{"compound": "ordered Mg0.875Zn0.125O", "space_group": "Cmmm, no. 65", "method": "LDA", "calculated VBM–CBM gap [eV]": 3.72}
{"compound": "SrPbHfTiO6", "space_group": "Pmm2", "system": "-2.4% uniaxial strain along [100]", "method": "B3LYP", "calculated VBM–CBM gap [eV]": 4.01}
{"compound": "MnCuSSe", "system": "2D slab", "method": "HSE06", "remark": "not the ground state", "calculated VBM–CBM gap [eV]": 0.00}
{"compound": "LaYLu2O6", "space_group": "P4/mmm", "method": "r²SCAN", "calculated VBM–CBM gap [eV]": 1.44}